{"compound": "bare diamond(100), with symmetric dimers (2×1)", "system": "etch step XeF2(g) → F (on 1 C) + XeF (on 1 C) (XeF2 breaking its Xe-F bond), 1.01 nm² cell", "method": "HSE06-D3(BJ)//r2SCAN+rVV10", "remark": "not checked against measurements; r2SCAN+rVV10's magnetism here may be an artefact", "adsorption energy before reaction (negative if bound) [eV]": -0.32, "reaction energy (from the separated reactants to the product) [eV]": -2.81}
{"compound": "bare Al(111)", "system": "reaction GaMe3 → GaMe2* + Me* (dissociative adsorption), 1.10 nm² cell", "method": "rev-vdW-DF2//r2SCAN+rVV10", "remark": "not checked against measurements", "adsorption energy before reaction (negative if bound) [eV]": -0.55, "reaction energy (from the separated reactants to the product) [eV]": -0.69}
{"compound": "bare InP(111)A-(2×2)", "system": "reaction GaCl3(g) → GaCl2* + Cl* (dissociative adsorption; GaCl2 goes to the P atom and Cl to the In atom) at two bonded surface atoms (bare In and bare P), 1.80 nm² supercell", "method": "r2SCAN+rVV10", "remark": "not checked against measurements", "adsorption energy before reaction (negative if bound) [eV]": -2.19, "reaction energy (from the separated reactants to the product, at the best site found) [eV]": -0.34}
{"compound": "β-Si3N4(0001) with 6.0 NH2 and 6.0 NH per nm²", "system": "reaction N-H* + TiBr4 → N-TiBr3* + HBr (first ligand exchange), 1.50 nm² cell", "method": "r2SCAN+rVV10", "remark": "not checked against measurements", "adsorption energy before reaction (negative if bound) [eV]": -0.89, "reaction energy (from the separated reactants to the separated products) [eV]": -0.02, "reaction energy (from the separated reactants to the adsorbed products, before desorption) [eV]": -0.19, "desorption energy of the gaseous product [eV]": 0.17}
{"compound": "Si(100)-(2×1):Cl with one Cl on each dimer atom", "system": "etch step (*O)(*Si)(*SiCl)SiCl + Cl(g) → (*O)(*SiCl)SiCl2 + *Si• (Cl• breaking the Si-Si back bond; O inserted in one of its back bonds), 1.18 nm² supercell", "method": "HSE06-D3(BJ)//r2SCAN+rVV10 with a CCSD(T) cluster correction", "remark": "not checked against measurements; without the halogen atom's spin-orbit coupling", "adsorption energy before reaction (negative if bound) [eV]": -0.15, "reaction energy (from the separated reactants to the product) [eV]": -1.89}
{"compound": "hydrogen-terminated germanium (111) with one Ge-H bond per top-layer atom", "system": "etch step (*Ge)2Ge(OH)2 + H2O(g) → (*Ge)Ge(OH)3 + *GeH (H2O breaking the Ge-Ge back bond; once the site has reacted with 1 H2O), cell area 1.25 nm²", "method": "RPBE//r2SCAN+rVV10", "remark": "not checked against measurements", "adsorption energy before reaction (negative if bound) [eV]": -0.24, "reaction energy (from the separated reactants to the product) [eV]": 0.64}
{"compound": "Si0.5Ge0.5(100)-(2×1), with one Cl on each dimer atom", "system": "etch step (*Ge)2(*SiCl)GeCl + Cl(g) → Ge-Cl-Si, with the radical bridging the two atoms whose bond has parted (Cl• breaking the Ge-Si dimer bond, from the Ge side), at a site where one Ge atom starts bonded to Cl at 2.16, Ge at 2.44, Ge at 2.45, Si at 2.47 Å, 1.22 nm² cell", "method": "rev-vdW-DF2//r2SCAN+rVV10", "remark": "not checked against measurements; one random arrangement of the alloy; without the halogen atom's spin-orbit coupling", "adsorption energy before reaction (negative if bound) [eV]": -0.36}
{"compound": "NH2-covered α-cristobalite SiO2(101) (coverage 4.9 nm⁻²)", "system": "reaction N-H* + ZrCp(NMe2)3 → N-Zr(C5H5)(NMe2)2* + HNMe2 (first ligand exchange), cell area 1.63 nm²", "method": "HSE06-D3(BJ)//r2SCAN+rVV10 with a ωB97M-V cluster correction", "remark": "not checked against measurements; the surface is metastable, as it has a lower form", "adsorption energy before reaction (negative if bound) [eV]": -0.96, "reaction energy (from the separated reactants to the separated products) [eV]": -0.77, "reaction energy (from the separated reactants to the adsorbed products, before desorption) [eV]": -1.11, "desorption energy of the gaseous product [eV]": 0.34}